First-principles data

With ωB97X-D3(BJ), we obtain for the pre-abstraction complex for RhH(CO)₄ + F → Rh(CO)₄ + HF (gas phase) (doublet spin state) an entropy relative to the separated reactants at 298 K and 1 bar of -73.2 J/(mol K), a Rh–F distance for the extra bond between the two reactants of 2.01 Å, a MBO(Rh–F) for the additional bond between reactants 1 and 2 of 0.61, a Hirshfeld charge of the first reactant fragment of 0.43 e and an α minus β electron population on the first reactant's atoms of 0.95. With HSE06 on r2SCAN geometries, we obtain for an O atom (bonded to 3 In and 1 Ga; 3.69 Å from the defect) at interstitial H (charge -1; as a hydroxyl; nearest metals Ga at 2.3 Å, Ga at 2.6 Å, In at 2.6 Å, Ga at 2.6 Å and In at 2.7 Å) in amorphous ternary oxide containing indium and gallium in a mole ratio of 1 to 1 (remark: such values missed their lab check; a learned potential made the glass; metals trap two of the electrons, and in HSE06 such forms are almost never as stable as charge +1; includes a lasting rearrangement of the glass) an oxygen-17 quadrupolar coupling C_Q of 2.22 MHz. Calculations on the band of the rock of CH3 bonded to N (mixed with the antisymmetric N-C stretch of CH3 bonded to N; the 4th highest in wavenumber of 4 such; one mode per cell) at the reacting site after the step SiMe3(NMe2) → SiMe3* + NMe2* on bare Au(111) (1.2 nm² cell) with r2SCAN+rVV10 (remark: such values missed their lab check in r2SCAN+rVV10; the real surface's full reconstruction is left out; the product may have lower forms) yield a harm. freq. of 1028 cm-1 and a harmonic wavenumber after deuteration (H → D) of 806 cm-1. Calculations on a Ta substitutional on Hf paired with an O monovacancy in ordered Hf₀.₅Zr₀.₅O₂ in Pc (polar orthorhombic phase, Hf and Zr in alternate (001) planes, charge 0, spin 1/2, on the O site with 2 Hf and 2 Zr at a mean 2.19 Å, about C1 symmetry, nucleus: Zr with 6 O at 2.07 to 2.21 Å, 3.32 Å from the atom with the most spin) with PBEsol on HSE06 geometries yield a local spin population from Voronoi analysis of 0.070 electrons.